First-principles data

When ordered InSb0.75As0.25 (P-43m) is calculated with CHGNet 0.3.0 (machine-learned potential), the highest Γ-point phonon frequency of the simulation cell is 130.0 cm-1 and the InAs–InSb mixing energy (F-43m endmembers as reference) is 1.587 meV atom⁻¹.
We ran SevenNet-l3i5 (machine-learned potential) on ordered CsAuI2.5Br0.5 (Fmm2) and found that its highest Γ-point phonon frequency of the simulation cell is 187.2 cm-1 and its CsAuBr3–CsAuI3 mixing energy (I4/mmm endmembers as reference) is -0.327 meV atom⁻¹.
When Cs4Bi3Cl3 (Cm) is calculated with MACE-MPA-0 (machine-learned potential), the highest Γ-point phonon frequency of the simulation cell is 150.1 cm-1.
When ordered AlP0.5Sb0.5 (Pmn2_1) is calculated with PET-OMAD-S+D3(BJ) (machine-learned potential), the highest Γ-point phonon frequency of the simulation cell is 426.8 cm-1.
When a 2D sheet of W3Te4S2 is calculated with GGA-PBEsol, the highest Γ-point phonon frequency of the simulation cell is 377.4 cm-1.
When BAl2N3 (Cm) is calculated with GGA-PBE, the highest Γ-point phonon frequency of the simulation cell is 966.1 cm-1.
When ordered InSb0.5As0.25P0.25 (P-42m) is calculated with GGA-PBE, the highest Γ-point phonon frequency of the simulation cell is 261.7 cm-1 and the In4AsP3–In4Sb3As mixing energy (P-43m endmembers as reference) is 25.18 meV atom⁻¹.
When ordered MgSi0.5Ge0.5O3 (Cm) is calculated with rigid-ion Morse (force field), the highest Γ-point phonon frequency of the simulation cell is 944.9 cm-1.
We ran GGA-PBE on MnNiTi2O6 (R3) (remark: not the ground state) and found that its highest Γ-point phonon frequency of the simulation cell is 713.6 cm-1, its largest single-site spin moment (m_max) is 3.922 Bohr magnetons and its MnTiO3–NiTiO3 mixing energy (R3c endmembers as reference) is 9.922 meV atom⁻¹.
We ran DFT-LDA on a sheet of Ga6TeSe2S3 and found that its highest Γ-point phonon frequency of the simulation cell is 337.0 cm-1.
When Ba2F2ClI (P4mm) is calculated with GGA-PBEsol, the highest Γ-point phonon frequency of the simulation cell is 307.6 cm-1.
When ThGeO4 (I41/amd) is calculated with r2SCAN+D3(BJ), the highest Γ-point phonon frequency of the simulation cell is 833.6 cm-1.